We ran LDA on an isolated sheet of LiH₂N and found that its ionization potential is 4.57 eV.